C18H28FeN14O2Se2 in P-1 by r2SCAN+rVV10 => nearest neighbours (O–H) 0.97 Å, nearest neighbours (C–H) 1.08 Å, nearest neighbours (C–N) 1.17 Å, nearest neighbours (C–Se) 1.78 Å, nearest neighbours (Fe–N) 1.89 Å
La6BiP2Te3 in C2/m by r2SCAN+rVV10 => nearest neighbours (La–P) 2.97 Å, nearest neighbours (La–Te) 3.18 Å, nearest neighbours (La–Bi) 3.19 Å
GdYbRh2B2N2 in P4mm by r2SCAN meta-GGA => nearest neighbours (B–N) 1.44 Å, nearest neighbours (Rh–B) 2.19 Å, nearest neighbours (Yb–N) 2.30 Å, nearest neighbours (Gd–N) 2.32 Å
FeC6N6H4 in P21/c by r2SCAN+rVV10 => nearest neighbours (N–H) 1.03 Å, nearest neighbours (C–N) 1.16 Å, nearest neighbours (Fe–C) 1.86 Å
Pt5Cu3 in R-3m by r2SCAN meta-GGA => nearest neighbours (Pt–Cu) 2.70 Å, nearest neighbours (Pt–Pt) 2.70 Å
Cu5AsBr12 in C2/m by r2SCAN+U+rVV10 => nearest neighbours (Cu–Br) 2.44 Å, nearest neighbours (As–Br) 2.62 Å
RbCrP2Se6S in C2 by r2SCAN+rVV10 => nearest neighbours (P–S) 2.15 Å, nearest neighbours (P–Se) 2.18 Å, nearest neighbours (Cr–Se) 2.52 Å, nearest neighbours (Rb–S) 3.43 Å
WNi2Rh in I-4m2 by r2SCAN meta-GGA => nearest neighbours (Ni–Rh) 2.59 Å, nearest neighbours (W–Ni) 2.59 Å
KPaSb2 in R-3m by r2SCAN+rVV10 => nearest neighbours (Pa–Sb) 3.06 Å, nearest neighbours (K–Sb) 3.56 Å
Li2AlBS4 in I-4 by r2SCAN meta-GGA => nearest neighbours (B–S) 1.94 Å, nearest neighbours (Al–S) 2.26 Å, nearest neighbours (Li–S) 2.38 Å
NdMn3V4O12 in R-3 by r2SCAN+U => nearest neighbours (V–O) 1.96 Å, nearest neighbours (Mn–O) 1.97 Å, nearest neighbours (Nd–O) 2.61 Å
Cu3Ni4NbO12 in Im-3 by r2SCAN+U => nearest neighbours (Ni–O) 1.90 Å, nearest neighbours (Cu–O) 1.93 Å, nearest neighbours (Nb–O) 2.37 Å
D019 MgCd3 by r2SCAN meta-GGA => nearest neighbours (Mg–Cd) 3.04 Å
TaIr2Zn in I4/mmm by r2SCAN meta-GGA => nearest neighbours (Ir–Zn) 2.71 Å, nearest neighbours (Ta–Ir) 2.71 Å
GdCo3Ga2 in P6/mmm by r2SCAN meta-GGA => nearest neighbours (Co–Co) 2.42 Å, nearest neighbours (Co–Ga) 2.46 Å, nearest neighbours (Gd–Co) 2.82 Å
K4Cm2(CO3)3F4 in C2 by r2SCAN meta-GGA => nearest neighbours (C–O) 1.27 Å, nearest neighbours (Cm–F) 2.28 Å, nearest neighbours (K–F) 2.60 Å, nearest neighbours (K–O) 2.64 Å
Pt8Al2Si in C2/m by r2SCAN meta-GGA => nearest neighbours (Pt–Si) 2.41 Å, nearest neighbours (Pt–Al) 2.51 Å
SrCaMn2O6 in Pmc21 by r2SCAN+U => nearest neighbours (Mn–O) 1.87 Å, nearest neighbours (Ca–O) 2.37 Å, nearest neighbours (Sr–O) 2.47 Å
KAc2(IO6)(O2) in P2/m by r2SCAN meta-GGA => nearest neighbours (O–O) 1.47 Å, nearest neighbours (I–O) 1.88 Å, nearest neighbours (Ac–O) 2.58 Å, nearest neighbours (K–O) 2.82 Å
CaPtF6 in P-31c by r2SCAN meta-GGA => nearest neighbours (Pt–F) 1.94 Å, nearest neighbours (Ca–F) 2.27 Å
SrMgTiPt2 in I-4m2 by r2SCAN meta-GGA => nearest neighbours (Mg–Pt) 2.62 Å, nearest neighbours (Ti–Pt) 2.62 Å, nearest neighbours (Sr–Pt) 3.33 Å
Na2NiCoF6 in P21/c by r2SCAN+U => nearest neighbours (Ni–F) 2.01 Å, nearest neighbours (Co–F) 2.04 Å, nearest neighbours (Na–F) 2.26 Å
K2Cu3RuF12 in C2 by r2SCAN meta-GGA => nearest neighbours (Cu–F) 1.89 Å, nearest neighbours (Ru–F) 1.93 Å, nearest neighbours (K–F) 2.75 Å
Ti8MoBi2 in C2/m by r2SCAN meta-GGA => nearest neighbours (Ti–Mo) 2.42 Å, nearest neighbours (Ti–Ti) 2.69 Å, nearest neighbours (Ti–Bi) 2.94 Å